First-principles data

When CoBaO3 (Cmcm) is calculated with DFT (PBEsol) (remark: doubtful; without LO-TO splitting), the ω_max(Γ) is 658 cm^-1.
We ran hybrid DFT (HSE06) on Se substituting for Br in K3F2Br (Immm) (1 in 5) and found that its computed max. energy gap near EF is 3.070 eV, its computed energy gap between occupied and unoccupied states is 1.621 eV, its net magnetic moment of the simulation cell (spin only) is 1 Bohr magnetons and its maximum site-projected spin moment is 0.831 Bohr magnetons.